ωB97M-V//ωB97X-D3(BJ) gives the gas-phase dissociation TiF4(NH3)⁻ → TiF4⁻ + NH3 (remark: not checked against measurements) a 0 K dissociation energy of 0.23 eV. ωB97M-V//ωB97X-D3(BJ) predicts that the gas-phase dissociation Zn(OH)(hfac)⁻ → Zn(OH)⁻ + hfac (hfac: hexafluoroacetylacetonato) (remark: not checked against measurements) has a 0 K dissociation energy of 4.73 eV. ωB97M-V//ωB97X-D3(BJ) gives removal of one neutral bromine atom from gaseous RuCl3Br⁻ to leave RuCl3⁻ (remark: not checked against measurements) a 0 K dissociation energy of 2.15 eV. ωB97M-V//ωB97X-D3(BJ) predicts that the gas-phase dissociation FeMe2⁻ → FeMe⁻ + CH3 (remark: not checked against measurements) has a 0 K dissociation energy of 2.82 eV. ωB97M-V//ωB97X-D3(BJ) gives the gas-phase dissociation InCl2(dmae)⁻ → InCl(dmae) + Cl⁻ (dmae: 2-dimethylaminoethoxo) (remark: not checked against measurements) a 0 K dissociation energy of 1.72 eV. ωB97M-V//ωB97X-D3(BJ) gives the gas-phase dissociation ZnCl(NSi2H6)⁺ → ZnCl + NSi2H6⁺ (rearranged) (remark: not checked against measurements) a 0 K dissociation energy of 0.43 eV. ωB97M-V//ωB97X-D3(BJ) predicts that the dissociation of TeHBr⁻ into TeBr and H⁻ in the gas phase (remark: not checked against measurements) has a 0 K dissociation energy of 3.61 eV. ωB97M-V//ωB97X-D3(BJ) gives the reaction Bi(NH2)3⁺(g) → Bi(NH2)2(g) + NH2⁺(g) (remark: not checked against measurements) a 0 K dissociation energy of 5.46 eV. ωB97M-V//ωB97X-D3(BJ) gives the gas-phase dissociation SiF2(SMe)⁺ → SiF2⁺ + SMe (remark: not checked against measurements) a 0 K dissociation energy of 4.81 eV. ωB97M-V//ωB97X-D3(BJ) predicts that the reaction TaF4(OH)⁺(g) → TaF4(g) + OH⁺(g) (remark: not checked against measurements) has a 0 K dissociation energy of 6.42 eV. ωB97M-V//ωB97X-D3(BJ) gives the gas-phase dissociation HfCp(OMe)2⁻ → HfCp(OMe)⁻ + OCH3 (remark: not checked against measurements; more diffuse functions might bind the anion more; the ion is at best metastable) a 0 K dissociation energy of 4.69 eV. ωB97M-V//ωB97X-D3(BJ) gives loss of OH from gas-phase InCl(OH)2⁺ to form InCl(OH)⁺ (remark: not checked against measurements) a 0 K dissociation energy of 0.97 eV. ωB97M-V//ωB97X-D3(BJ) predicts that the gas-phase dissociation Nb(SH)4⁻ → Nb(SH)3⁻ (rearranged) + SH (remark: not checked against measurements; a ground state's spin is unsure) has a 0 K dissociation energy of 2.25 eV. ωB97M-V//ωB97X-D3(BJ) predicts that the gas-phase dissociation SiMe2Cl⁺ → SiMeCl + CH3⁺ (remark: not checked against measurements) has a 0 K dissociation energy of 5.45 eV. ωB97M-V//ωB97X-D3(BJ) predicts that the gas-phase dissociation Sn(NMe2)2⁺ → Sn(NMe2)⁺ + NMe2 (remark: not checked against measurements) has a 0 K dissociation energy of 1.72 eV. ωB97M-V//ωB97X-D3(BJ) gives removal of one neutral chlorine atom from gaseous IrH2Cl⁻ to leave IrH2⁻ (remark: not checked against measurements; unsure, as CCSD(T) disagrees; a ground state's spin is unsure) a 0 K dissociation energy of 5.24 eV.